Calculations on the recoil ejection of MoCl from the surface of initially bare Mo(110), then modified (added Cl: 7.2 per nm²) (kick along the outward normal to the group MoCl as a whole with ligands that it shared with its neighbours, which has 10 Mo-Mo, 1 Mo-Cl and 2 Cl-Mo bonds to the surface and whose Mo lies 1.90 Å below the highest atom, 0.84 nm² cell at 0 K, one trajectory after a recoil of 10.42 eV) with r2SCAN molecular dynamics yield a mag. moment on the MoCl (atomic spheres, 148.44 fs) of 3.96 Bohr magnetons, a mag. moment on the MoCl (atomic spheres, 197.56 fs) of 3.93 Bohr magnetons and a mag. moment on the MoCl (atomic spheres, 255.61 fs) of 4.05 Bohr magnetons.